Calculated properties

| crystal | symmetry | system | theory | remark | result |
|---|---|---|---|---|---|
| ordered AlP₀.₅As₀.₅(110) | No. 122 | 7.9 Å thin film | DFT-PBEsol | - | E_vac − E_VBM 5.6 eV |
| Cs2AgPbCl6 | I4/m | neutral Ag-on-Cl antisite, 40-atom cell, from the pure elements | DFT-HSE06 | doubtful: it includes the strain energy of another functional's geometry | defect formation energy 0.4 eV |